DFT results

HSE06 on r²SCAN geometries gives a Ga atom (bonded to 4 O; 3.08 Å from the defect) (the higher in coupling of 2 such) at an O vacancy holding two H (charge 0; as two H on metals; the missing O was bonded to 2 In and 2 Ga; nearest metals Ga at 1.8 Å, In at 2.1 Å, Ga at 2.4 Å, In at 2.5 Å and In at 3.6 Å) in amorphous InGaZnO4 (cooled at 270 K/ps) (remark: such values missed their lab check; a learned potential made the glass) a quadrupole coupling C_Q of ⁷¹Ga of 16.4 MHz.